Formula	Space group	Theory	Result
intermetallic CoNiZn2	P4/mmm, #123	GGA-PBEsol	density of states within about 0.2 eV of the Fermi level 0.944 states/eV per atom; mean Fermi velocity 2.783 10⁵ m/s; spin polarisation near the Fermi level -63.00 %; shear modulus (Hill average) 55.02 GPa; Young's modulus (Hill average) 148.6 GPa; elastic constant C11 244.2 GPa
NiCu2Zn3	P4/mmm	BEEF-vdW	density of states within about 0.2 eV of the Fermi level 0.374 states/eV per atom